Calculated properties

vdW-DF-cx gives FeGaPb in #216 (remark: not the ground state) a softest optical mode frequency at q = 0 (negative if unstable) of 121.6 1/cm.

r2SCAN gives Ba4Cu2AsP in #10 a softest optical mode frequency at q = 0 (negative if unstable) of 30.99 1/cm, an average lattice thermal conductivity at 300 K of 1.275 W/(m·K) and a direction-averaged lattice contribution to the thermal conductivity at 300 K with every element isotopically pure of 1.280 W/(m·K).